DFT results

TlLuF4 [P3121]
functional: DFT-HSE06
calculated E_g: 5.63 eV

Li3CrH4O [Cm, No. 8]
functional: DFT-r2SCAN
formation enthalpy: -0.78 eV atom⁻¹

CsGdBeTe3 [Cmcm]
functional: r2SCAN+rVV10
magnetic moment: 0.00 Bohr magnetons per atom

Ca2Co3Ru3B4 [Imm2, No. 44]
functional: DFT-r2SCAN
ρ: 7.01 g/cc
cohesive energy per atom: 5.40 eV atom⁻¹
total density of states (TDOS) at E_F: 0.55 per eV per atom

NaPH2 [Fddd, No. 70]
functional: DFT-r2SCAN
volume per atom: 20.4 Å3/atom

Re5OsC2 [P-6m2]
functional: DFT-r2SCAN
volume per atom: 12.2 Å3/atom

RbHgBi [P4/nmm]
functional: DFT-r2SCAN
ρ: 7.33 g/cc
ΔE vs. competing phases: 29 meV atom⁻¹
cohesive energy per atom: 1.49 eV atom⁻¹
total density of states (TDOS) at E_F: 0.41 per eV per atom

Ba3Ti2O6 [I4/mmm, No. 139]
functional: DFT-r2SCAN
formation enthalpy: -3.09 eV atom⁻¹

TlSr2Ta3O11 [P63/m]
functional: DFT-HSE06
calculated minimum direct energy gap: 4.56 eV
ρ: 8.48 g/cc

MnV2O7 [P21/m, No. 11]
functional: r2SCAN+U
remark: the magnetic order is undecided
magnetic moment: 0.30 Bohr magnetons per atom

K2NaFe3Se4 [C2, No. 5]
functional: DFT-r2SCAN
volume per atom: 23.9 Å3/atom

SmFeN2 [Cmcm]
functional: DFT-r2SCAN
remark: 4f moments left out
magnetic moment: 0.00 Bohr magnetons per atom